DFT results

When a Si atom (bonded to 1 O at 1.74 Å, 1 Si at 2.33 Å and 1 Ge at 2.44 Å; 3.1 Å from the defect's centre; 0.8 Å into the amorphous SiO2 from the interface) at an O vacancy with added F (charge -1; 3.8 Å into the amorphous SiO2 from the interface) in a stack of SiO₂-capped Si₀.₇₅Ge₀.₂₅(001) pseudomorphically strained to silicon is calculated with PBEsol ΔSCF on HSE06 geometries (remark: atoms' shifts narrowly missed their lab check; one small model of the interface; the alloy is an ordered stand-in; the frozen core made Si's shifts 12% too large in test molecules), the core-level Si 2p binding-energy shift (relative to the same atom without the defect) is -2.13 eV, the initial-state part of the Si 2p shift (relative to the same atom without the defect) is -1.68 eV and the final-state (screening) part of the Si 2p shift (relative to the same atom without the defect) is -0.45 eV.
We ran r²SCAN on an extra Si atom in amorphous Cu50Ta50 (relaxed from the largest voids, mean over sites) (remark: this method missed its lab check; a learned potential made the glass; other atoms move most in some hops; single hops understate the barrier to diffusion) and found that its barrier of the easiest single hop is 0.81 eV.
When a C atom (bonded to H and 2 C; one of 3 alike) of intact adsorbed pyridine on surface-fluorinated (1̄11)-oriented monoclinic HfO₂ (fluorine areal density 18.3 nm⁻²) (surface coverage 0.76 nm⁻²) is calculated with r2SCAN ΔSCF on r2SCAN+rVV10 geometries (remark: its lab check passed, but had no case like this; the surface is metastable, as it has a lower form; a bond of the surface opens), the core-level C 1s binding energy (from the vacuum level of the adsorbate-free surface, calibrated to one measured line) is 291.40 eV.
We ran r2SCAN+rVV10 on the reaction [C8H11O2Si]* + Ru(tmm)(CO)3 → [C8H11O2Si]Ru(tmm)(CO)2* + CO (Ru(tmm)(CO)3 = tricarbonyl(trimethylenemethane)ruthenium) at a full inhibitor layer of trimethoxy(phenyl)silane (bound by SiPh(OMe)3 + H* → SiC8H11O2* + CH4O; 2.1 per nm²) on amorphous SiO2 with 4.1 OH per nm² (1.45 nm² cell) (remark: not checked against measurements; an unconfirmed saddle; one patch of a glass that a learned potential made; the slab has a lower form) and found that its transition-state energy (relative to the separated reactants) is 1.14 eV and its activation barrier (from the adsorbed state) is 1.82 eV.